Simulation summary

We ran LAK on BaCaMg4Sb4 (Cmmm, No. 65) (remark: doubtful: it includes the strain energy of another functional's geometry) and found that its formation energy per atom is -0.62 eV/atom.